DFT results

We ran optB88-vdW//r2SCAN+rVV10 on WCl5 adsorbed on a full inhibitor layer of acetic acid (bound by AcOH + OH* → C2H3O2* + H2O; 3.4 per nm²), less one molecule per cell, on a-SiO2 with an OH site density of 4.1 sites/nm² (1.45 nm² cell) (remark: not checked against measurements; one patch of a glass that a learned potential made; the slab has a lower form) and found that its molecular adsorption energy (negative if bound) is -1.29 eV. We ran optB86b-vdW on r2SCAN geometries on vacancy-assisted Al migration in cubic HfN [Fm-3m, no. 225] (on N's site, paired with a vacancy of N, rich limits set by the pure elements or spontaneous vacancies, ignoring other compounds) (remark: the same calculation in r2SCAN missed its lab check; diffusion in real samples may be far faster) and found that its Hf-rich activation energy for diffusion via equilibrium vacancies is 2.52 eV and its N-rich activation energy for diffusion via equilibrium vacancies is 4.18 eV. When a Zn atom (bonded to 4 O at 1.92 to 2.04 Å) in amorphous InGaZnO4 of low density (4.75 g/cm³) (defect-free, quenched sample 1) is calculated with LAK on r2SCAN geometries (remark: such values missed their lab check; a learned potential made the glass), the ⁶⁷Zn quadrupolar coupling constant C_Q is 23.4 MHz. When a free-standing (010) slab of polar orthorhombic (Pca21) ZrO2 with 12 cation layers (polar axis c, bare) is calculated with LDA on r2SCAN+rVV10 geometries (remark: not checked against measurements), the surface energy σ (mean of both faces) is 1.93 J m-2, the total energy relative to the bulk m-phase (P21/c) is 309.3 meV per cation, the parent bulk phase energy with the monoclinic (P21/c) bulk set to zero is 40.1 meV per cation and the absolute value of the vacuum-level discontinuity across the film is 0.00 eV. When a Zn atom (neighbours O at 1.97, 2.04, 2.05, 2.13 and 2.36 Å; nearest metal Zn at 2.69 Å) in amorphous multicomponent oxide with In, Ga and Zn cations in a mole ratio of 1:1:4 (defect-free, quenched sample 4) is calculated with r2SCAN ΔSCF (remark: not checked against measurements; a learned potential made the glass), the Zn 2p BE shift vs. mean Zn BE of the defect-free film is 0.43 eV. We ran r2SCAN+rVV10 on P42/nmc Hf0.5Zr0.5O2 containing 3.12% uncompensated V_O per O site (clamped to the polar phase's (111) plane at -2% biaxial strain, in its own lowest orientation, one quasi-random Hf16Zr16O62 cell) (remark: not checked against measurements; the tetragonal cell is distorted, and is tetragonal only on average; the atoms moved further after the cell was relaxed, which leaves some stress) and found that its one third of the trace of the optical dielectric tensor is 5.33. We ran r2SCAN on HSE06 geometries on C at an interstitial site in m-HfO2 (charge +1, spin 1/2, about C1 symmetry, nucleus: C with 2 O at 1.41 to 1.42 Å and 2 Hf at 2.32 to 2.39 Å, part of the defect and with the most spin) (remark: in a test radical the isotropic part was over 25% off the all-electron value) and found that its A_iso(¹³C) is 188 MHz and its b(¹³C) (where A∥ = a + 2b) is 70.2 MHz. When O interstitial in amorphous In-Ga-O (In:Ga = 1:1) (at a site where it rests at charge 0 as a peroxide ion, with O bonded to Ga at 1.92 Å, Ga at 2.08 Å, In at 2.56 Å, and O bonded to Ga at 2.07 Å, In at 2.12 Å) is calculated with DD-PBE0 (remark: a learned potential made the glass; not checked against measurements, and a related check on crystals missed; a single hole may be bound too weakly; one site in one model), the (0/−1) level's depth below the conduction band minimum is 0.94 eV, the (−1/−2) level's depth below the conduction band minimum is 1.28 eV, the (0/−1) level relative to the valence band maximum is 2.83 eV and the (−1/−2) level relative to the valence band maximum is 2.50 eV. We ran ωB97X-D3(BJ) on gaseous PtH(CH3)Cl2(CO)2 and found that its μ is 2.11 D. We ran scalar-relativistic PBE0 on a two-atom system of uncharged Xe and La in free space (lowest electronic state found, relative to the separate atoms) (remark: not checked against measurements) and found that its interaction energy at a separation of 3.75 Å is 0.015 eV. We ran r2SCAN ΔSCF on r2SCAN+rVV10 geometries on a surface Si atom (bonded to 3 Si, and to O of the adsorbate; 0.5 Å below the adsorbate-free surface's top heavy atom) beside intact adsorbed iPrOH on bare Si(100), with buckled dimers (p(2×2)) (coverage 0.85 per nm²) and found that its Si 2p3/2 binding energy (referenced to the vacuum level of the adsorbate-free surface, calibrated to one measured line) is 105.25 eV, its XPS chemical shift of Si 2p3/2 from the substrate component is 1.00 eV, its initial-state contribution to the Si 2p3/2 core-level shift relative to the substrate peak is 0.84 eV and its ΔBE_final(Si 2p3/2) vs. substrate peak is 0.16 eV. When the reaction of adsorbed cyclo[C(CHCH)CHCHCHCH] with adsorbed O to adsorbed cyclo[C(CHC)CHCHCHCH] and OH on Rh(111) is calculated with harmonic transition-state theory on RPBE//rev-vdW-DF2, the base-10 logarithm of the per-site forward rate constant in s⁻¹ at 200 °C and unit coverages is 0.1, the base-10 logarithm of the per-site forward rate constant in s⁻¹ at 300 °C and unit coverages is 2.4, the base-10 logarithm of the per-site forward rate constant in s⁻¹ at 400 °C and unit coverages is 4.1 and the log10(k_rev/s⁻¹) at 300 °C, per site at unit coverages is 4.6.